formula; symmetry; system; functional; remark; lattice strain Δd/d_0 of the (0001) planes [%]
ordered AlP0.5As0.5; R3m, #160; +1.5% biaxial strain in the (0001) plane; DFT-PBEsol; -; -0.804
ordered W0.5Mo0.5Se2; P-6m2, #187; -0.75% biaxial strain in the (0001) plane; PBE+D3(BJ); -; 0.309
AlGaIn5N7; R3m, #160; +2.4% biaxial strain in the (0001) plane; DFT-PBE; -; -1.292
ordered Cd0.5Zn0.5O; P3m1, #156; -1% biaxial strain in the (0001) plane; DFT-r2SCAN; -; 0.958
LaCo3B4O12; R32; +3% biaxial strain in the (0001) plane; DFT-PBEsol; -; -3.318
AlAs5Ga2In2; R3m, #160; +1% biaxial strain in the (0001) plane; DFT-PBEsol; -; -0.547
Al6GaN7; R3m, #160; -0.5% biaxial strain in the (0001) plane; DFT-PBEsol; -; 0.192
C2K2Pt; P-3m1, #164; +2% biaxial strain in the (0001) plane; DFT-PBE; -; -0.113
ScSe; P-3m1, #164; -1% biaxial strain in the (0001) plane; PBE+D3(BJ); -; 0.751
In3GaTe2Se2; P3m1; -0.8% biaxial strain in the (0001) plane; PBE+D3(BJ); -; 0.631
TaZn2; P63/mmc, #194; +1% biaxial strain in the (0001) plane; DFT-PBE; -; -0.632
As3In6PSb2; P3m1, #156; -2.4% biaxial strain in the (0001) plane; DFT-PBE; -; 1.391
InNaS2; R-3m, #166; +2% biaxial strain in the (0001) plane; DFT-PBEsol; -; -1.397
Mo2SSe2Te; P3m1, #156; -1.6% biaxial strain in the (0001) plane; PBE+D3(BJ); -; 0.668
ZrMo2ReS8; P3m1; -2.4% biaxial strain in the (0001) plane; PBE+D3(BJ); -; 0.531
ordered Zr0.5Ti0.5N; R-3m, #166; -1.6% biaxial strain in the (0001) plane; DFT-PBEsol; -; 1.395
beta-MoSi2; P6222, #180; +3.6% biaxial strain in the (0001) plane; DFT-PBEsol; -; -1.965
CdZnS2; P3m1; +3% biaxial strain in the (0001) plane; DFT-PBE; -; -2.033
As2In5PSb2; R3m, #160; -1% biaxial strain in the (0001) plane; DFT-PBE; -; 0.586
ordered InSe0.75S0.25; P3m1, #156; +2% biaxial strain in the (0001) plane; PBE+D3(BJ); -; -1.689
HgO3Pb; R32, #155; -2% biaxial strain in the (0001) plane; DFT-r2SCAN; -; 2.631
Co2Cu3; R-3m; -1.5% biaxial strain in the (0001) plane; DFT-PBEsol; -; 0.967
F5Li2OSb; P31, #144; +1.6% biaxial strain in the (0001) plane; DFT-PBE; -; -0.500
ZnCdHfGeO6; R3; +0.75% biaxial strain in the (0001) plane; DFT-PBE; -; -0.734
Al3AsP2; P-3m1, #164; +3% biaxial strain in the (0001) plane; DFT-r2SCAN; -; -2.166
FeLiO4P; R-3, #148; +4.5% biaxial strain in the (0001) plane; DFT-PBE; not the ground state; -2.639
Be2NbSi2Y; P-3m1, #164; +1% biaxial strain in the (0001) plane; DFT-PBEsol; -; -0.689
CuInTe2; R3m, #160; -1.6% biaxial strain in the (0001) plane; DFT-PBEsol; -; 1.098
SSe5V2Zr; P3m1, #156; -3.6% biaxial strain in the (0001) plane; PBE+D3(BJ); -; 2.871
GeSe6Sn2; P-31m, #162; +1.2% biaxial strain in the (0001) plane; r2SCAN+D3(BJ); -; -0.943
AlC6Ta8Zr; P-6m2, #187; -0.8% biaxial strain in the (0001) plane; DFT-PBEsol; -; 0.539
A-La2O3; -; -1.6% biaxial strain in the (0001) plane; DFT-r2SCAN; -; 2.014